Q: What does HSE06 give for V$_{Y}$-mediated B$_{Y}$ diffusion in cubic yttrium(III) oxide (No. 206) (path: the lowest for long-range travel, charge -3) (remark: a rival form or path lies close; not checked against measurements)?
A: The lowest principal value of the saddle's elastic dipole less the ground state's orientation average (positive if it expands the crystal) is -11.4 eV, the middle principal value of the saddle's elastic dipole less the ground state's orientation average (positive if it expands the crystal) is 3.1 eV and the highest principal value of the saddle's elastic dipole less the ground state's orientation average (positive if it expands the crystal) is 20.8 eV.